Simulation summary

SnNb2O6 (tin niobate) [#15], (100) face, against: water by HSE06, as a correction to r2SCAN+rVV10 => ionization potential from the HSE06 hybrid functional 5.48 eV, electron affinity (EA) from the HSE06 hybrid functional 3.02 eV